Computed values

At the DFT (r2SCAN) level, interstitial N in zinc-blende ZnSe (F-43m) shows a distance between N and its nearest neighbor Se in the +1 charge state of 1.76 Å, a distance between N and its nearest neighbor Se in the 0 charge state of 1.84 Å and a distance between N and its nearest neighbor Zn in the -1 charge state of 1.87 Å.